We ran HSE06+D3(BJ) on ZrNb$_3$S$_8$ in P$\bar{3}$m1 and found that its calculated band gap is 0.00 eV.
When Co$_2$NiAl in P4/mmm (-1% uniaxial strain parallel to [110]) is calculated with r²SCAN, the calculated band gap is 0.00 eV.
When ZrCu$_3$ in P6$_3$/mmc is calculated with GGA-PBEsol, the calculated band gap is 0.00 eV.
When Hf$_2$PtS$_4$Se$_2$ in P3m1 is calculated with rVV10, the calculated band gap is 0.45 eV.
We ran DD-RSH-CAM on AlN (aluminium nitride) in P4$_2$/mnm (-3% uniaxial strain parallel to [110]) and found that its calculated band gap is 6.08 eV. As measured, unstrained AlN (hexagonal) has a band gap of 6.2 eV (300 K, direct).
We ran mBEEF on SrCuGe in P$\bar{6}$m2 and found that its calculated band gap is 0.00 eV.
We ran r²SCAN on K3RbCl4 in Cmmm and found that its calculated band gap is 5.72 eV.
When ordered AlAs$_{0.8}$Sb$_{0.2}$ in I$\bar{4}$ (-1.6% uniaxial strain parallel to [001]) is calculated with DD-RSH-CAM, the calculated band gap is 1.86 eV.